DFT results

monoclinic ordered Sr0.5Ca0.5SnS2 (space group P2/m)
functional: r2SCAN+rVV10
energy offset between the first and second valence bands: 0.66 eV

trigonal Li2ZrBr6 (space group P-31m)
functional: r2SCAN+rVV10
energy offset between the first and second valence bands: 0.02 eV

Ca2Sb2S5 (space group P21/c)
functional: r2SCAN+rVV10
energy offset between the first and second valence bands: 0.00 eV

tetragonal FrReO4 (space group I41/a)
functional: r2SCAN
energy offset between the first and second valence bands: 0.00 eV

monoclinic CsAg2F7 (space group C2/c)
functional: r2SCAN
energy offset between the first and second valence bands: 0.00 eV

monoclinic LiScW2O8 (space group C2/c)
functional: r2SCAN
energy offset between the first and second valence bands: 0.00 eV

trigonal Y6MgSi2Se14 (space group P3)
functional: r2SCAN
energy offset between the first and second valence bands: 0.00 eV

post-aragonite BaCO3
functional: r2SCAN
energy offset between the first and second valence bands: 0.00 eV

tetragonal ordered Rb0.5K0.5ClF4 (space group I-4)
functional: r2SCAN
energy offset between the first and second valence bands: 0.39 eV

Rb3InOS2 (space group C2/m)
functional: r2SCAN+rVV10
energy offset between the first and second valence bands: 0.08 eV

half-Heusler ThRhSb
functional: r2SCAN+rVV10
energy offset between the first and second valence bands: 0.00 eV

triclinic C16H4F10N4 (space group P-1)
functional: r2SCAN+rVV10
energy offset between the first and second valence bands: 0.36 eV

cubic AgSbF6 (space group Ia-3)
functional: r2SCAN
energy offset between the first and second valence bands: 0.00 eV

monoclinic Na3Tb2DyS6 (space group C2/m)
functional: r2SCAN
energy offset between the first and second valence bands: 0.00 eV

monoclinic C5H4O2S3 (space group P21/c)
functional: r2SCAN+rVV10
energy offset between the first and second valence bands: 0.00 eV

tetragonal CsSrBr2Cl (space group P4/mmm)
functional: r2SCAN+rVV10
energy offset between the first and second valence bands: 0.04 eV

Mg2In2SeS4 (space group P-3m1)
functional: r2SCAN+rVV10
energy offset between the first and second valence bands: 0.00 eV

orthorhombic SrSiN2 (space group Pna21)
functional: r2SCAN
energy offset between the first and second valence bands: 0.10 eV

orthorhombic MgHg2S3 (space group Imm2)
functional: r2SCAN+rVV10
energy offset between the first and second valence bands: 0.01 eV

SrSnO3 (space group P21/c)
functional: r2SCAN
energy offset between the first and second valence bands: 0.00 eV

orthorhombic C5H6Br2N2O2 (space group Pnma)
functional: r2SCAN+rVV10
energy offset between the first and second valence bands: 0.00 eV

Ba3NCl3 (space group C2/m)
functional: r2SCAN+rVV10
energy offset between the first and second valence bands: 0.00 eV

hexagonal NaSrSb (space group P-62m)
functional: r2SCAN+rVV10
energy offset between the first and second valence bands: 0.09 eV

orthorhombic Mg2BN2Cl (space group Pbca)
functional: r2SCAN
energy offset between the first and second valence bands: 0.00 eV